First-principles data

## AlH(CH$_3$)$_2$Cl(a) → Al(CH$_3$)$_2$Cl(a) + H(a) on the Al-terminated (10$\bar{1}$1) face of Ni$_2$Al$_3$
harmonic transition-state theory on RPBE//rev-vdW-DF2 results
log10 of the forward rate constant in s⁻¹ (200 °C): 9.0
log10 of the forward rate constant in s⁻¹ (300 °C): 9.7
log10 of the forward rate constant in s⁻¹ (400 °C): 10.2
log10 of the backward rate constant in s⁻¹ (300 °C, per site at unit coverages): 10.3

## the reaction CuI* → Cu* + I* on Al-terminated θ-CuAl2(001) precovered with 21.9 Cu per nm², 1.46 nm² cell
harmonic transition-state theory on optB88-vdW//rev-vdW-DF2 results
remark: the same calculation in rev-vdW-DF2 missed its lab check on clean surfaces' barriers; the surface itself rearranges; the layer rearranges into a lower form than its reference; an adsorbed state may be short-lived; it may split as it lands; the layer has a lower arrangement that the search missed; the barrier may be far too high, as the path may not begin at the reactant's lowest pose; counts from the reactant's rearranged layer; the top may be too high, as its layer is in a higher form than the reactant's; the layer is metastable
log10 of the forward rate constant in s⁻¹ (200 °C): 2.5
log10 of the forward rate constant in s⁻¹ (300 °C): 4.4
log10 of the forward rate constant in s⁻¹ (400 °C): 5.7

## the reaction (CH3)2NNH2* → N(CH3)2* + NH2* on Ir(111) precovered with 1.9 (Cp) per nm², 1.61 nm² cell
harmonic transition-state theory on rev-vdW-DF2 results
remark: this method missed its lab check on clean surfaces' barriers; the layer has a lower arrangement that the search missed; may be too fast, as any rise to the separated fragments isn't counted
log10 of the forward rate constant in s⁻¹ (200 °C): 10.4
log10 of the forward rate constant in s⁻¹ (300 °C): 10.7
log10 of the forward rate constant in s⁻¹ (400 °C): 11.0

## C-H bond scission in adsorbed CH to give C* + H* on Al/Ru-terminated RuAl(110)
harmonic transition-state theory on optB88-vdW//rev-vdW-DF2 results
remark: the same calculation in rev-vdW-DF2 missed its lab check on barriers
log10 of the forward rate constant in s⁻¹ (200 °C): 3.8
log10 of the forward rate constant in s⁻¹ (300 °C): 5.5
log10 of the forward rate constant in s⁻¹ (400 °C): 6.6
log10 of the backward rate constant in s⁻¹ (300 °C, per site at unit coverages): 4.7

## reaction SiH$_3$N(C(CH$_3$)(NCH$_3$))(CH$_3$)* → Me-amd* + SiH$_3$* on Ni/Si-terminated NiSi(010) (axes b < a < c), Me-amd: N,N'-dimethylacetamidinate
harmonic transition-state theory on optB88-vdW//rev-vdW-DF2 results
remark: the same calculation in rev-vdW-DF2 missed its lab check on barriers; it probably has a faster way to split
log10 of the forward rate constant in s⁻¹ (200 °C): 8.4
log10 of the forward rate constant in s⁻¹ (300 °C): 9.1
log10 of the forward rate constant in s⁻¹ (400 °C): 9.7
log10 of the reaction probability per collision from the gas (300 °C): 0.0

## the reaction Ti(CH3)2Cp2* → Ti(CH2)(CH3)Cp2* + H* on Si-terminated C54-TiSi2(111) precovered with 8.8 Si per nm², 1.82 nm² cell
harmonic transition-state theory on rev-vdW-DF2 results
remark: this method missed its lab check on clean surfaces' barriers; a pose with a barely broken bond is lower; an adsorbed state may be short-lived; the search may have missed a lower arrangement of the layer; only an estimate, as no saddle converged; may be too fast, as any rise to the separated fragments isn't counted
log10 of the forward rate constant in s⁻¹ (200 °C): 6.5
log10 of the forward rate constant in s⁻¹ (300 °C): 7.3
log10 of the forward rate constant in s⁻¹ (400 °C): 8.0

## reaction Co(EtCp)2* + O* → Co(EtCp)* + cyclo[C(CH2CH3)(O)CHCHCHCH]* on Co(0001)
harmonic transition-state theory on RPBE//rev-vdW-DF2 results
remark: the program warned about an electronic state; the path may rise further; only an estimate, as no saddle converged
log10 of the forward rate constant in s⁻¹ (200 °C, per site at unit coverages): -12.4
log10 of the forward rate constant in s⁻¹ (300 °C, per site at unit coverages): -8.1
log10 of the forward rate constant in s⁻¹ (400 °C, per site at unit coverages): -5.1
log10 of the backward rate constant in s⁻¹ (300 °C, per site at unit coverages): -6.8

## reaction SiHCl$_3$* → SiCl$_3$* + H* on Si-terminated PtSi(011) (axes b < a < c) precovered with 15.8 Si per nm², periodic surface cell of 1.58 square nanometres
harmonic transition-state theory on optB88-vdW//rev-vdW-DF2 results
remark: the same calculation in rev-vdW-DF2 missed its lab check on clean surfaces' barriers; the saddle has no imaginary mode on a rigid slab; the search may have missed a lower arrangement of the layer; may be too fast, as any rise to the separated fragments isn't counted
log10 of the forward rate constant in s⁻¹ (200 °C): 4.5
log10 of the forward rate constant in s⁻¹ (300 °C): 5.7
log10 of the forward rate constant in s⁻¹ (400 °C): 6.6
log10 of the reaction probability per collision from the gas (300 °C): -5.9

## the reaction CH3CH2C* → CH3CHC* + H* on Rh(100)
harmonic transition-state theory on RPBE//rev-vdW-DF2 results
log10 of the forward rate constant in s⁻¹ (200 °C): 6.3
log10 of the forward rate constant in s⁻¹ (300 °C): 7.5
log10 of the forward rate constant in s⁻¹ (400 °C): 8.3
log10 of the backward rate constant in s⁻¹ (300 °C, per site at unit coverages): 8.0

## the reaction MoO2Br2* → MoOBr2* + O* on Mo(321) precovered with 5.4 Si per nm², 1.11 nm² cell
harmonic transition-state theory on r²SCAN+rVV10//rev-vdW-DF2 results
remark: the same calculation in rev-vdW-DF2 missed its lab check on clean surfaces' barriers; it may split as it lands; may be too fast, as any rise to the separated fragments isn't counted
log10 of the forward rate constant in s⁻¹ (200 °C): 8.3
log10 of the forward rate constant in s⁻¹ (300 °C): 9.1
log10 of the forward rate constant in s⁻¹ (400 °C): 9.6

## reaction NiCl2* + Al* → AlCl* + NiCl* on Al/Ni-terminated NiAl(110) precovered with 12.8 Al per nm², periodic surface cell of 0.94 square nanometres
harmonic transition-state theory on RPBE//rev-vdW-DF2 results
remark: it may split as it lands; the surface itself rearranges; the barrier may be too low, as DFT didn't follow the whole path; a lower minimum lies just before the saddle; DFT didn't follow the whole path; may be too fast, as any rise to the separated fragments isn't counted
log10 of the forward rate constant in s⁻¹ (200 °C, per site at unit coverages): 13.0
log10 of the forward rate constant in s⁻¹ (300 °C, per site at unit coverages): 13.1
log10 of the forward rate constant in s⁻¹ (400 °C, per site at unit coverages): 13.0

## the reaction SiH3Cl* → SiH2Cl* + H* on Si-terminated tetragonal MoSi2(112) precovered with 4.0 PF3 per nm², 1.24 nm² cell
harmonic transition-state theory on optB88-vdW//rev-vdW-DF2 results
remark: the same calculation in rev-vdW-DF2 missed its lab check on clean surfaces' barriers; an adsorbed state may be short-lived; the layer has a lower arrangement that the search missed; the search may have missed a lower arrangement of the layer
log10 of the forward rate constant in s⁻¹ (200 °C): 6.4
log10 of the forward rate constant in s⁻¹ (300 °C): 7.3
log10 of the forward rate constant in s⁻¹ (400 °C): 7.9